Calculated properties

crystal, case, functional, remark, "infrared intensity (per cell, field normal to the surface) [km/mol]"
Q³ α-cristobalite SiO2(101) surface (4.9 SiOH nm⁻²), "band of the rock of CH3 bonded to Si (the highest in wavenumber of 3 such; 3 modes per cell) at the reacting site before the step O-SiMe3* + Sn(NMe2)4 → O-Sn(NMe2)3* + SiMe3(NMe2) (earlier: SiMe3(NMe2) binds at O-H and loses NMe2 as HNMe2), A_cell = 1.6 nm²", r2SCAN+rVV10, not checked against measurements, 22